First-principles data

crystal & symmetry & case & method & calculated bandgap [eV] \\
\hline
Be$_2$WMoN$_4$ & Pmn2$_1$, No. 31 & - & HSE & 1.7 \\
Sr$_3$Ge$_2$Te$_6$ & R-3c, No. 167 & - & HSE & 1.7 \\
Sn$_2$WO$_5$ & Cmcm, No. 63 & - & GGA-PBEsol & 1.0 \\
Y$_3$Tl$_2$C$_2$ & R-3m, No. 166 & - & r²SCAN & 0.0 \\
CrAl$_2$C$_2$ & I-42d, No. 122 & spin-unpolarized & r²SCAN & 0.0 \\
Cu4Sn3Sb & P3m1 & - & r2SCAN+rVV10 & 0.0 \\
Ba$_2$AsF & I-42d, No. 122 & - & HSE06+D3 & 1.3 \\
Mn$_3$In$_2$Cl$_8$ & P6$_3$mc, No. 186 & - & r2SCAN+rVV10 & 2.8 \\
Zr$_3$Ru$_4$Bi & Im-3m, No. 229 & - & r2SCAN+rVV10 & 0.0 \\
Pd5Pb & P-3m1 & - & r²SCAN & 0.0 \\
Zn$_3$Ti$_2$Se$_3$S$_4$ & P-3, No. 147 & - & HSE & 1.0 \\
Cd$_2$In$_8$SnSe$_3$S$_{13}$ & R3m, No. 160 & - & HSE & 1.1 \\